DFT results

monoclinic Cd<sub>2</sub>K<sub>2</sub>OSe<sub>2</sub> (C2/m, No. 12)
functional: r2SCAN+rVV10
averaged K self-IFC: 31 N/m
averaged Cd self-IFC: 114 N/m
averaged O self-IFC: 125 N/m
averaged Se self-IFC: 85 N/m

TiMo2Se4S2 (P3m1)
functional: r2SCAN+rVV10
remark: has imaginary modes
most negative vibrational frequency of the lattice: -12 cm^-1

tetragonal GaScAg<sub>2</sub>S<sub>4</sub> (I-4, No. 82)
functional: r²SCAN
square root of the per-axis mean-square displacement (MSD) of Ag at 298 K: 0.192 angstrom
square root of the per-axis mean-square displacement (MSD) of Sc at 298 K: 0.123 angstrom
square root of the per-axis mean-square displacement (MSD) of Ga at 298 K: 0.122 angstrom
square root of the per-axis mean-square displacement (MSD) of S at 298 K: 0.134 angstrom

2H-indium arsenide
functional: r2SCAN + spin-orbit coupling
remark: The undoped crystal's own electrons and holes change the coefficient by 10 μV/K or more up to 10¹⁸ per cm³ at 300 K, up to 10¹⁹ at 600 K and up to 10¹⁹ at 900 K, and the second set's often at heavier doping and lower temperature too. Those values, of which some even have their sign reversed, hang on the gap, and on giving electrons and holes the same relaxation time. r2SCAN usually makes a gap too narrow. HSE06 gives these bands a gap of 0.36 eV
S (undoped, τ ∝ 1/DOS, 300 K): -144 μV/K
S (undoped, τ ∝ 1/DOS, 600 K): -71 μV/K
S (undoped, τ ∝ 1/DOS, 900 K): -52 μV/K

monoclinic Ta<sub>3</sub>SBr<sub>7</sub> (Cm, No. 8), at 600 K
functional: r2SCAN+rVV10
κ<sub>L</sub>: 2.1 W/m·K
isotopically pure κ<sub>ph</sub>: 2.1 W/m·K
lattice contribution to the thermal conductivity with 100 nm grains: 1.5 W/m·K
lattice thermal diffusivity α<sub>L</sub>: 1.3 mm²/s
isochoric heat capacity per unit volume: 1.63 MJ/(m³ K)
heat-capacity-weighted phonon–phonon linewidth in per cent of frequency: 1.9

trigonal NbAl<sub>3</sub>Sr<sub>3</sub>Si<sub>2</sub>O<sub>14</sub> (P321, No. 150)
functional: HSE06
clamped-ion dielectric permittivity ε(∞): 3.01
index of refraction: 1.73
double refraction: 0.033
reflectivity below the band gap: 0.072
α<sub>e</sub>: 28.1 Å³ per formula unit

tetragonal MgAg<sub>2</sub>SiS<sub>4</sub> (I-42m, No. 121), p-type conduction
functional: r2SCAN + spin-orbit coupling
highest power factor normalised by the relaxation time at 300 K: 13 ×10¹⁰ W/(m K² s)
highest power factor normalised by the relaxation time at 600 K: 32 ×10¹⁰ W/(m K² s)
highest power factor normalised by the relaxation time at 900 K: 41 ×10¹⁰ W/(m K² s)

orthorhombic Sc<sub>5</sub>As<sub>4</sub>Se (Immm, No. 71)
functional: r²SCAN
Drude plasma energy: 3.3 eV
Fermi-surface rms of the electron group velocity: 0.65 ×10⁶ m/s
logarithmic average phonon frequency ω<sub>log</sub>: 24 meV
ħω̄_2: 26 meV
λ⟨(ħω)²⟩: 100 meV²
energy below which phonons contribute 50% of the EPC constant λ: 28 meV

Ca(OH)Cl (P63mc)
functional: r²SCAN
Ca c-axis RMS displacement at 298 K: 0.141 angstrom
rms displacement of Ca perpendicular to c at 298 K: 0.094 angstrom
O c-axis RMS displacement at 298 K: 0.108 angstrom
rms displacement of O perpendicular to c at 298 K: 0.108 angstrom
H c-axis RMS displacement at 298 K: 0.125 angstrom
rms displacement of H perpendicular to c at 298 K: 0.208 angstrom

monoclinic Pd<sub>3</sub>NiHf<sub>3</sub>As<sub>4</sub> (Pm, No. 6), at 600 K
functional: r²SCAN
remark: metallic, and in good metals electrons carry most of the heat; the lattice part leaves out scattering by electrons, so may be too high
κ<sub>L</sub>: 1.5 W/m·K
isotopically pure κ<sub>ph</sub>: 1.5 W/m·K
lattice contribution to the thermal conductivity with 100 nm grains: 1.1 W/m·K
lattice thermal diffusivity α<sub>L</sub>: 0.62 mm²/s
isochoric heat capacity per unit volume: 2.34 MJ/(m³ K)
heat-capacity-weighted phonon–phonon linewidth in per cent of frequency: 4.2

NaSr2AlP3 (C2/m)
functional: r²SCAN
remark: without LO-TO splitting
highest phonon wavenumber at q = 0 (without LO–TO splitting): 437 cm^-1

triclinic Pb<sub>2</sub>B<sub>2</sub>O<sub>5</sub> (P1, No. 1)
functional: r²SCAN
largest component of the Pockels tensor: 2.32 pm/V
max. electro-optic FOM (n³r): 20.0 pm/V
largest n³r divided by the dielectric constant along the field: 1.37 pm/V

orthorhombic RuAsP (Pmn2<sub>1</sub>, No. 31)
functional: r²SCAN
ΔH<sub>f</sub>: -0.6 eV/atom

monoclinic HgCu<sub>2</sub>SiTeS<sub>3</sub> (Cm, No. 8), CB electrons
functional: r2SCAN + spin-orbit coupling
remark: The undoped crystal's own electrons and holes change the coefficient by 10 μV/K or more up to 10¹⁸ per cm³ at 600 K and up to 10¹⁹ at 900 K, and the second set's often at heavier doping and lower temperature too. Those values hang on the gap, and on giving electrons and holes the same relaxation time. r2SCAN usually makes a gap too narrow. HSE06 gives these bands a gap of 1.21 eV
thermopower S with 1e+18 carriers/cm³ at 300 K: -332 μV/K
thermopower S with 1e+19 carriers/cm³ at 300 K: -168 μV/K
thermopower S with 1e+20 carriers/cm³ at 300 K: -59 μV/K

Bi2IrO6 (Pc)
functional: r²SCAN
r.m.s. amplitude of vibration of bismuth parallel to the a axis at 298 K: 0.085 angstrom
b-axis RMS displacement of Bi at 298 K: 0.077 angstrom
Bi c-axis RMS displacement at 298 K: 0.084 angstrom
r.m.s. amplitude of vibration of iridium parallel to the a axis at 298 K: 0.063 angstrom
b-axis RMS displacement of Ir at 298 K: 0.053 angstrom
Ir c-axis RMS displacement at 298 K: 0.056 angstrom

trigonal ordered Cs<sub>1.5</sub>Rb<sub>0.5</sub>KBi (P3m1, No. 156)
functional: r2SCAN+rVV10
phonon band centre: 59 cm^-1
first-moment Debye temperature: 112 K
maximum phonon gap: 33 cm^-1
zero-point vibrational energy (ZPVE): 10.9 meV atom⁻¹
constant-volume specific heat (Cv, 298 K): 0.202 J/g·K

tetragonal vanadyl phosphate (VO(PO<sub>4</sub>)) (P4/n, No. 85)
functional: r2SCAN+rVV10
square root of the per-axis mean-square displacement (MSD) of V at 298 K: 0.073 angstrom
square root of the per-axis mean-square displacement (MSD) of P at 298 K: 0.073 angstrom
square root of the per-axis mean-square displacement (MSD) of O at 298 K: 0.095 angstrom

rhombohedral NbBa<sub>3</sub>NaO<sub>6</sub> (R-3c, No. 167)
functional: r²SCAN
averaged Na self-IFC: 62 N/m
averaged Ba self-IFC: 109 N/m
averaged Nb self-IFC: 413 N/m
averaged O self-IFC: 133 N/m

cubic IrRhTa<sub>6</sub> (Pm-3, No. 200)
functional: PBEsol + spin-orbit coupling
ħω_max: 33 meV

orthorhombic CaB<sub>2</sub>S<sub>4</sub> (Cccm, No. 66), at 600 K
functional: r²SCAN
third-order force as a percentage of the second-order force for classical thermal displacements: 21
Γ<sub>4ph</sub> as a percentage of Γ<sub>total</sub> for heat-carrying phonons: 14
percentage contribution of tunneling to thermal conductivity: 8

K2B2S7 (C2/c), electrons
functional: r2SCAN + spin-orbit coupling
highest power factor normalised by the relaxation time at 300 K: 20 ×10¹⁰ W/(m K² s)
highest power factor normalised by the relaxation time at 600 K: 32 ×10¹⁰ W/(m K² s)
highest power factor normalised by the relaxation time at 900 K: 37 ×10¹⁰ W/(m K² s)

monoclinic niobium dioxide (NbO<sub>2</sub>) (P2<sub>1</sub>/c, No. 14)
functional: r²SCAN
vibrational frequency with the highest IR intensity: 570 cm^-1
maximum IR mode intensity: 1148 km/mol
total integrated IR intensity: 4440 km/mol
highest infrared-active longitudinal optical mode frequency: 745 cm^-1

enargite-type copper selenophosphate, CB electrons
functional: r2SCAN + spin-orbit coupling
remark: The undoped crystal's own electrons and holes change the coefficient by 10 μV/K or more up to 10¹⁸ per cm³ at 600 K and up to 10¹⁹ at 900 K, and the second set's often at heavier doping and lower temperature too. Those values hang on the gap, and on giving electrons and holes the same relaxation time. r2SCAN usually makes a gap too narrow. HSE06 gives these bands a gap of 1.02 eV
thermopower S with 1e+18 carriers/cm³ at 300 K: -244 μV/K
thermopower S with 1e+19 carriers/cm³ at 300 K: -151 μV/K
thermopower S with 1e+20 carriers/cm³ at 300 K: -98 μV/K
thermopower S with 1e+21 carriers/cm³ at 300 K: -50 μV/K

monoclinic GeSi<sub>2</sub>As<sub>3</sub> (C2/m, No. 12), at 300 K
functional: r2SCAN+rVV10
phonon frequency at 50% of cumulative κ<sub>lat</sub> (grain size 100 nm): 80 cm^-1
phonon frequency at 90% of cumulative κ<sub>lat</sub> (grain size 100 nm): 134 cm^-1

cubic InHf<sub>3</sub> (Pm-3m, No. 221)
functional: PBEsol + spin-orbit coupling
T<sub>c</sub> assuming an effective Coulomb repulsion μ* of 0.10: 0.23 K
T<sub>c</sub> assuming an effective Coulomb repulsion μ* of 0.16: 0.00 K

FeB-type MnB (Pnma)
functional: r²SCAN
phonon cut-off frequency ν<sub>max</sub>: 782 cm^-1
phonon band centre: 437 cm^-1
first-moment Debye temperature: 838 K
maximum phonon gap: 144 cm^-1
zero-point vibrational energy (ZPVE): 81.2 meV atom⁻¹
constant-volume specific heat (Cv, 298 K): 0.526 J/g·K
lab value: Debye temperature 356 K (calorimetric, low-temperature specific heat)

hexagonal Mg<sub>3</sub>Sr<sub>4</sub>F<sub>14</sub> (P-62m, No. 189)
functional: r²SCAN
peak electromechanical coupling k² of the shear thickness mode: 10.8 %
highest transverse thin-film piezoelectric coefficient e<sub>31</sub>,f: 0.93 C/m2
highest figure of merit for piezoelectric energy harvesting: 8.3 GPa

hexagonal ordered BaAgSb<sub>0.5</sub>P<sub>0.5</sub> (P-6m2, No. 187), at 300 K
functional: r2SCAN+rVV10
remark: These force constants put the top of the spectrum at 240 cm⁻¹, where frozen waves give 228, so the fit is doubtful
heat-carrier mean free path (median): 19 nm
median v<sub>g</sub> (heat carriers): 1.8 km/s
median lifetime of heat-carrying phonons: 10 ps

rhombohedral chromium silicon telluride (CrSiTe<sub>3</sub>) (R-3, No. 148)
functional: r2SCAN+rVV10
square root of the per-axis mean-square displacement (MSD) of Cr at 298 K: 0.100 angstrom
square root of the per-axis mean-square displacement (MSD) of Si at 298 K: 0.106 angstrom
square root of the per-axis mean-square displacement (MSD) of Te at 298 K: 0.104 angstrom

cinnabar-type mercuric oxide, CB electrons
functional: PBEsol on HSE06 bands + spin-orbit coupling
ħω_max: 76 meV

beta1-ZnNi (P4/mmm, No. 123)
functional: r²SCAN
temperature coefficient of resistance (TCR) at 300 K: 0.36 % per K
volume resistivity at 77 K: 0.59 μΩ·cm
ρ<sub>wire</sub> (8 nm, 300 K, best of three axes): 11 μΩ·cm
current-weighted carrier mean free path ℓ (300 K): 28 nm
Drude scattering time τ at 300 K: 31 fs
κ<sub>e</sub> (Wiedemann–Franz, 300 K): 190 W/m·K

GeSb2Te4 (R3m)
functional: r2SCAN + spin-orbit coupling
remark: The undoped crystal's own electrons and holes change the coefficient by 10 μV/K or more up to 10¹⁹ per cm³ at 300 K, up to 10²⁰ at 600 K and up to 10²⁰ at 900 K, and the second set's often at heavier doping and lower temperature too. Those values hang on the overlap, and on giving electrons and holes the same relaxation time. r2SCAN can close a real gap. HSE06 gives these bands no gap
intrinsic carrier concentration n<sub>i</sub> at T = 300 K: 1e+19 cm⁻³
intrinsic carrier concentration n<sub>i</sub> at T = 600 K: 2.7e+19 cm⁻³
intrinsic carrier concentration n<sub>i</sub> at T = 900 K: 5.9e+19 cm⁻³